Calculated properties

With LDA, we obtain for MoZrN2 (P-6) (remark: doubtful) a density of states within about 0.4 eV of the Fermi energy of 0.289 states/eV per atom.
With rSCAN, we obtain for the point defect S_N (next to 1 Hf, 4 Ti and 1 Zr) in Ti3ZrHf2N6 (P2/m) (x_S = 16.7%) a density of states within about 0.4 eV of the Fermi energy of 0.446 states/eV per atom.